Computed values

[transition-state theory on r²SCAN+rVV10] amorphous SiO2 with 4.1 OH/nm², bis(ethylcyclopentadienyl)ruthenium adsorbed on a full inhibitor layer of 1,2,4-triazole (bound by triazole + OH* → C2H2N3* + H2O; 3.4 per nm²), 1.45 nm² of surface per supercell (remark: not checked against measurements; one patch of a glass that a learned potential made; the slab has a lower form; with estimated vibrations): Arrhenius activation energy for molecular desorption (250 °C) = 0.68 eV, log10 of the desorption prefactor of the molecularly adsorbed species in s⁻¹ at 250 °C = 18.2, 150 °C rate constant for desorption as the intact molecule, as log10(k/s⁻¹) = 10.1, 250 °C rate constant for desorption as the intact molecule, as log10(k/s⁻¹) = 11.7, 350 °C rate constant for desorption as the intact molecule, as log10(k/s⁻¹) = 12.7